DFT-r2SCAN run on ferric oxychloride [Pmmn] (remark: not the ground state; doubtful: it includes the strain energy of another functional's geometry) finished: E_f = -1.33 eV atom⁻¹ [experimental value: formation enthalpy -408.4 kJ/mol (rhombic, 298 K)]
PET-OMat-S (machine-learned potential) run on ScGaN2 [Pmmn] finished: E_f = -0.97 eV atom⁻¹
DFT-PBE run on BaSrZr2O6 [Pmn21] finished: E_f = -3.31 eV atom⁻¹
DFT-PBE run on ZrMoN2 [P-6m2] (remark: doubtful: it includes the strain energy of another functional's geometry) finished: E_f = -0.94 eV atom⁻¹
DFT (LDA) run on Sr₂HfTiO₆ [I4/m] (remark: doubtful: it includes the strain energy of another functional's geometry) finished: E_f = -3.62 eV atom⁻¹
SevenNet-0 (machine-learned potential) run on Zr₂TaNb₂N₅ [Imm2] finished: E_f = -1.25 eV atom⁻¹
DFT (LDA) run on Sn₅Si₃ [P4̄3m] finished: E_f = 0.13 eV atom⁻¹
DFT-r2SCAN run on Y3AlO6 [Cmc21] finished: E_f = -3.80 eV atom⁻¹
PET-OMAD-S (machine-learned potential) run on LaIrP [I41md] finished: E_f = -1.19 eV atom⁻¹
DFT-r2SCAN run on dinickel silicide [P6̄2m] (remark: doubtful: it includes the strain energy of another functional's geometry) finished: E_f = -0.54 eV atom⁻¹ [experimental value: Ni2Si (orthorhombic, Pnma): formation enthalpy -34.1 kcal/mol (298 K)]
DFT-PBEsol run on Mg₂SnSiO₆ [R3] (remark: doubtful: it includes the strain energy of another functional's geometry) finished: E_f = -2.45 eV atom⁻¹
DFT (LDA) run on SnBiSbTe₄ [R3m] finished: E_f = -0.20 eV atom⁻¹
DFT-PBE run on Au₅Bi [R32] finished: E_f = 0.04 eV atom⁻¹
PW91 run on AlGa₃O₆ [Pm] (remark: doubtful: it includes the strain energy of another functional's geometry) finished: E_f = -2.06 eV atom⁻¹
SevenNet-l3i5 (machine-learned potential) run on SnSiO₄ [P2₁] finished: E_f = -2.04 eV atom⁻¹
DFT-PBE run on TaP4 [C2/c] (remark: doubtful: it includes the strain energy of another functional's geometry) finished: E_f = -0.36 eV atom⁻¹